At the LAK on r²SCAN geometries level, the 96 O atoms in low-density amorphous InGaZnO4 (5.53 g/cm³) (quenched structure 2, no defects) (remark: such values missed their lab check; a learned potential made the glass) shows a mean absolute ¹⁷O quadrupolar coupling constant C_Q over all sites of 3.47 MHz, a mean absolute ¹⁷O quadrupolar coupling constant C_Q over the 49 sites coordinated by 3 metal atoms of 4.31 MHz and a mean absolute ¹⁷O quadrupolar coupling constant C_Q over the 47 sites coordinated by 4 metal atoms of 2.60 MHz. At the DFT (r2SCAN) level, a regular near-interface Si-Si bond in a nitrided-SiO2/Si(001) stack (1.2 Å into the Si from interface 1, total charge 0, reaction: Si-Si + NH3 → Si-NH2 + H-Si) (remark: one path at one site in one model; only H's modes are counted; not checked against measurements) shows a ΔE_ZPE‡ (forward, H) of -0.192 eV, a ΔZPE of the forward barrier for D of -0.136 eV, a ZPE correction to the reverse activation energy (H) of -0.067 eV, a zero-point contribution to the barrier of the back reaction with deuterium of -0.048 eV, a zero-point energy contribution to ΔE of reaction, with hydrogen of -0.125 eV and a ZPE correction to the reaction energy (D) of -0.088 eV. According to DFT (r2SCAN), the recoil ejection of SiH from the surface of clean Si(100)-p(2×2) buckled-dimer surface after addition of 5.1 H atoms per nm² (surface-normal impulse toward the vacuum on all of SiH, linked to the slab by 3 Si–Si bonds, its Si located 1.39 Å below the uppermost atom, 1.18 nm² cell at 0 K) has a mean length of its Si-Si bonds to the surface (before the kick) of 2.37 Å, a Si-H bond length within the group (before the kick) of 1.49 Å and an initial net Bader charge of the group of 0.10 e. According to r²SCAN molecular dynamics, one impact of a neutral 15 eV He atom on bare W(100) (incident along the normal, on a line that passes 1.65 Å from W at the top and 1.80 Å from W at the top, slab at 0 K, depths below the host's highest atom, negative above it) (remark: one trajectory, not a mean) has a kinetic energy of the target slab 0.5 fs into the simulation of 0.00 eV, a kinetic energy of the target slab 2.9 fs into the simulation of 0.00 eV, a kinetic energy of the target slab 5.4 fs into the simulation of 0.00 eV, a kinetic energy of the target slab 7.9 fs into the simulation of 0.00 eV, a kinetic energy of the target slab 10.5 fs into the simulation of 0.01 eV and a kinetic energy of the target slab 13.5 fs into the simulation of 0.04 eV. According to ωB97M-V//r²SCAN+rVV10, the ligand transfer F* + BCl3 → Cl* + BFCl2, which hands Cl to a top Al atom (originally bonded to 5 F) on α-AlF3(01-12) at its fivefold site (1.92 nm² cell) (remark: not checked against measurements) has an E_ads of the reactant prior to reaction (more negative = stronger binding) of -1.07 eV and an energy of the adsorbed product state with respect to the separated reactants of -0.64 eV. At the r²SCAN-D4//ωB97X-D3(BJ) level, the gas-phase reaction Si(CH3)3(NHSi(CH3)3) + B(OH)(OSiH3)2 → Si(CH3)3(OB(OSiH3)2) + Si(CH3)3(NH2) (second reactant: a molecular model of boron's hydroxyl; surface modeled: silica) (remark: not checked against measurements) shows a Δ‡H at 298 K (singlet PES, referenced to separated reactants) of 68.3 kJ/mol. At the binary-encounter-Bethe (BEB) theory on Hartree-Fock orbitals with an ωB97M-V threshold level, gaseous SnF(NH2) (name: amidofluorotin) (remark: not checked against measurements) shows a rate coefficient for ionization by electron impact (Maxwell–Boltzmann distribution, k_BT_e = 2 eV) of 2.2e-16 m³/s, a rate coefficient for ionization by electron impact (Maxwell–Boltzmann distribution, k_BT_e = 3 eV) of 1.7e-15 m³/s, a rate coefficient for ionization by electron impact (Maxwell–Boltzmann distribution, k_BT_e = 5 eV) of 1e-14 m³/s and a rate coefficient for ionization by electron impact (Maxwell–Boltzmann distribution, k_BT_e = 10 eV) of 5.1e-14 m³/s. According to DFT (r2SCAN), a Zn atom (bonded to 4 O; 3.33 Å from the defect) at an O vacancy holding one H (charge -1; as H on metal; the missing O was bonded to 1 Ga and 3 Zn; nearest metals Zn at 1.5 Å, Zn at 1.6 Å, Zn at 1.8 Å, Zn at 2.0 Å and Zn at 3.3 Å) in amorphous oxide of Ga and Zn in the atomic ratio 1:2 (remark: such values missed their lab check; a learned potential made the glass; metals trap two of the electrons, and in HSE06 such forms are almost never as stable as charge +1) has a ⁶⁷Zn quadrupolar coupling constant C_Q of 12.3 MHz and a quadrupole asymmetry parameter η of 0.69. At the ωB97M-V/SMD//B3LYP-D4 level, the aqueous oxidation of the Ge-Ge bond of Ge(GeH3)(SiH3)(OH)-GeH3 (a cluster model of SiGe) by H2O2 (3 further explicit waters, etchant at 1 mol/L, multistep oxidation) (remark: this method missed its lab check; in ωB97M-V/SMD it lies below a neighboring minimum, so is no barrier from that side) shows a ΔG‡(TS1) relative to separated reactants (Ge–O formation + 3 H transfers, 25 °C) of 107.9 kJ/mol. According to r²SCAN+rVV10, one HF molecule in amorphous SiO2 (OH/Si = 1/6, modeled as Si36O75H6) (lowest-energy interstitial site of one cell, centre 2.55 Å from the nearest pristine host atom, shortest contact with the host H···O 1.59 Å, static configuration) (remark: the glass is a bond-switching model) has a largest harmonic wavenumber of the guest species with the host immobilized of 3270 cm-1, a 2nd highest harmonic normal-mode frequency of the gas species with the glass network fixed of 870 cm-1, a 3rd highest harmonic vibrational wavenumber of the guest in the rigid glass of 760 cm-1, a 4th highest harmonic eigenfrequency of the guest with the glass immobilised of 240 cm-1, a 5th highest harmonic eigenfrequency of the guest with the glass immobilised of 120 cm-1 and a 6th highest harmonic eigenfrequency of the guest with the glass immobilised of 100 cm-1. According to rev-vdW-DF2 with spin-orbit coupling, MoSe2 (bottom)/MoSe2 (middle)/WSe2 (top) in AbA CaC AbA registry (stacking listed bottom to top, anions in uppercase, layers strained to a common in-plane lattice constant) (remark: not checked against measurements) has a calculated electronic band gap of 0.87 eV. According to HSE06 on r²SCAN geometries, a Ga atom (neighbours O at 1.85, 1.85 and 1.89 Å; H at 1.60 Å; nearest metal Zn at 2.89 Å; 1.6 Å from the defect) at interstitial H (charge -1; as H on metal; nearest metals Ga at 1.6 Å, Zn at 2.0 Å, In at 2.7 Å, Zn at 3.0 Å and Zn at 3.3 Å) in amorphous 4:2:3 indium-gallium-zinc oxide (remark: such values missed their lab check; a learned potential made the glass; usually not the lowest form at this charge; the sign means little, as η is near 1) has a C_Q(⁷¹Ga) of 27.1 MHz and a quadrupole asymmetry parameter η of 0.92. At the HSE06-D3(BJ)//r²SCAN+rVV10 level, the etch step (*O)3Ti(OH) + HF(g) → (*O)3TiF + H2O(g) (HF replacing OH; Ti in place of the reacting Si atom) on OH-terminated SiO2(101) (α-cristobalite, single silanols, 4.9 OH nm⁻²) (computational cell spanning 1.63 nm² in the surface plane) (remark: r2SCAN+rVV10 missed its lab check on barriers; a higher saddle may lie on the way; the saddle covers only a later part of the step) shows a ΔE‡ relative to the initial state of the path of 0.08 eV, an E(TS) − E(separated reactants) of -0.88 eV and an overall activation energy (maximum energy rise from any state to any later state, desorption included) of 0.68 eV. At the r²SCAN+rVV10 on rev-vdW-DF2 geometries level, an ordered monolayer of the phosphonic acid C2H7O3P (R-PO(OH)2 → RPO3H* + ½ H2, R = ethyl) on bare Ru(0001) (3.97 molecules per nm², 1 per cell) (remark: this kind of calculation missed its lab check; such changes were mostly too negative) shows a ΔWF upon coating of -2.56 eV. At the ωB97M-V//ωB97X-D3(BJ) level, the gas-phase dissociation GeH3(iBu)⁺ → GeH3⁺ + iBu (remark: not checked against measurements) shows a ΔE of dissociation at 0 K of 1.86 eV. According to B2GP-PLYP-D3(BJ)//ωB97X-D3(BJ), the gas-phase dissociation SiMe2I → SiMeI + CH3 (remark: not checked against measurements) has a bond dissociation energy (BDE) at 0 K of 2.42 eV. At the r²SCAN+rVV10 level, Be-doped rutile TiO2 with 1 Be replacing Ti and 1 O vacancy per 16 formula units (minimum-energy configuration among those examined, symmetry P1, at zero applied stress) (remark: not checked against measurements; the rutile cell is partly reconstructed; the rutile cell can't hold a distortion that may lower it) shows a mean titanium–ligand distance of 1.937 angstrom, a smallest nearest-neighbor distance around Ti of 1.754 angstrom, a Ti-site ECoN of 5.6, a maximum displacement of titanium atoms from their ideal sites of 0.34 angstrom, a mean beryllium–ligand distance of 1.640 angstrom and a smallest nearest-neighbor distance around Be of 1.592 angstrom. At the harmonic transition-state theory on r²SCAN+rVV10//rev-vdW-DF2 level, the reaction Ta(N(CH3)2)2(NH2)* → Ta(N(CH3)2)2(NH)* + H* on N-terminated ε-TaN(10-11) (remark: the same calculation in rev-vdW-DF2 missed its lab check on barriers) shows a base-10 logarithm of the forward reaction rate constant in s⁻¹ at 200 °C of 5.8, a base-10 logarithm of the forward reaction rate constant in s⁻¹ at 300 °C of 7.0, a base-10 logarithm of the forward reaction rate constant in s⁻¹ at 400 °C of 7.9 and a log₁₀(k_−1/s⁻¹), reverse step, per site with θ = 1 for each reacting adsorbate, T = 300 °C of -9.7. According to HSE06 ΔSCF, a Si atom (bonded to 2 O at 1.56 to 1.61 Å, 1 H at 1.65 Å and 1 N at 1.66 Å; 3.0 Å from the defect's centre; 1.4 Å into the amorphous SiO2 from the interface at the Si face (0001) of 4H-SiC) at an O vacancy (charge +2; 2.0 Å into the amorphous SiO2 from the interface at the Si face (0001) of 4H-SiC) in a stack of N-incorporated SiO2 on the polar surfaces of 4H-SiC (remark: atoms' shifts narrowly missed their lab check; one small model of the interface; atoms move off their sites; the frozen core made Si's shifts 12% too large in test molecules; includes this model's interface dipole) has a ΔBE(Si 2p) vs. the interior average of defect-free 4H-SiC of 2.82 eV. According to transition-state theory on optB88-vdW//r²SCAN+rVV10, the reaction O-H* + Hf(MeCp)2Me(OMe) → O-Hf(MeCp)2(OMe)* + CH4 (Hf(MeCp)2Me(OMe) = methoxo(methyl)bis(methylcyclopentadienyl)hafnium) at a full inhibitor layer of butanethiol (bound by BuSH + OH* → C4H9S* + H2O; 3.3 per nm²) on a-HfO2 with an OH site density of 6.7 sites/nm² (1.19 nm² periodic slab, gas held at 10 Pa) (remark: not checked against measurements; a surface atom is drawn up, over an unknown barrier; an unconfirmed saddle; one patch of a glass that a learned potential made; the separated products may be too high; with estimated vibrations) has a log10 of the net rate per site in s⁻¹ at 150 °C, ignoring competing reactions of -21.5, a log10 of the net rate per site in s⁻¹ at 250 °C, ignoring competing reactions of -18.1 and a log10 of the net rate per site in s⁻¹ at 350 °C, ignoring competing reactions of -16.0. According to scalar-relativistic CCSD(T), a two-atom system of uncharged S and Ni in free space (b = 0 trajectory on the lowest electronic state found, as a function of relative translational energy) (remark: not checked against measurements) has a turning-point distance for a collision energy of 1 eV of 1.509 angstrom, a turning-point distance for a collision energy of 3 eV of 1.446 angstrom, a turning-point distance for a collision energy of 10 eV of 1.308 angstrom, a turning-point distance for a collision energy of 30 eV of 1.116 angstrom, a turning-point distance for a collision energy of 100 eV of 0.877 angstrom and a turning-point distance for a collision energy of 1000 eV of 0.4742 angstrom. According to CCSD(T)//PBE0-D3(BJ), the gas-phase reaction GeMe3(CH2Ph) → GeMe3 + CH2Ph has a bond-breaking enthalpy at 298 K of 295.0 kJ/mol. At the r²SCAN+rVV10 level, the band of the Hf-Si stretch of Si bonded to three Ge and Hf (mixed with the motion of the slab's own bonds; Hf-Cl stretch of Cl bonded to Hf; one mode per cell) at the reacting site after the step Si-H* + HfCl4 → Si-HfCl3* + HCl on Si0.5Ge0.5(100)-(2×1), with one H on each dimer atom (1.2 nm² cell) (remark: one random arrangement of the alloy; the product may have lower forms; less sure, as it couples to atoms that were held) shows a vibrational frequency in the harmonic approximation of 389 cm-1 and a harmonic wavenumber with deuterium substituted for hydrogen of 389 cm-1. At the ωB97X-D3(BJ) level, the protolytic ligand substitution of WCl6(g) with HN(CH3)2(g) that produces W(N(CH3)2)Cl5(g) and releases HCl(g) shows a W–Cl bond distance (reacting bond, first reactant) of 2.27 angstrom, a W–Cl Mayer bond order in the first reactant (reacting bond) of 1.17, a Hirshfeld atomic charge on tungsten in reactant 1 of 0.57 e, a bond distance d(H–N) (reactant 2, reacting bond) of 1.01 angstrom and a Mayer bond order of the second reactant's reacting hydrogen–nitrogen bond of 0.98.